Computed values

r²SCAN gives Au3InSn3Bi in Pmmm a N(E) within ~0.2 eV of EF of 0.422 states/eV per atom.
rev-vdW-DF2+U gives Hg3Bi2S2Cl8 in C2/m, no. 12 an average electron effective mass of 1.54 m_0.